First-principles data

Cs6OTe2 (P-3m1, #164)
functional: DD-PBE0
computed lowest direct bandgap: 3.305 eV

Bi2ScAlO6 (R-3, #148)
functional: DFT (PBEsol)
computed band gap Eg: 2.63 eV

AlBN2 (P-4m2, #115), under an applied pressure of 5 GPa
functional: hybrid DFT (HSE06)
computed lowest direct bandgap: 4.465 eV

Ta2V2CN (Pm, #6)
functional: DFT (PBEsol)
ΔHf: -0.78 eV atom⁻¹